BiCoPaO5 (space group C2/c) | r²SCAN+U | distance to the next valence band of its spin: 0.00 eV
Ca2Cu3O5 (space group Immm) | DFT-r2SCAN | distance to the next valence band of its spin: 0.10 eV
Cu2CdO3 (space group Pmmn) | DFT-r2SCAN | distance to the next valence band of its spin: 0.00 eV
Mg2ScUN4 (space group P2/m) | DFT-r2SCAN | distance to the next valence band of its spin: 0.89 eV
Rb2KNpF6 (space group P21/c) | DFT-r2SCAN | distance to the next valence band of its spin: 0.00 eV
YAgPuS4 (space group Imma) | r²SCAN+rVV10 | distance to the next valence band of its spin: 0.14 eV
PdCr2O6 (space group Pnnm) | r²SCAN+U | distance to the next valence band of its spin: 0.31 eV
MoSbO5 (space group P21/c) | r²SCAN+U | distance to the next valence band of its spin: 0.00 eV
CaTi2O4-type MgCr2O4 | r²SCAN+U | distance to the next valence band of its spin: 0.00 eV
Rb3Bi3USe8 (space group R-3m) | r²SCAN+rVV10 | distance to the next valence band of its spin: 0.00 eV
Tl3RhF7 (space group P1) | r²SCAN+rVV10 | distance to the next valence band of its spin: 0.05 eV
Y2MgIrO6 (space group R3) | DFT-r2SCAN | distance to the next valence band of its spin: 0.08 eV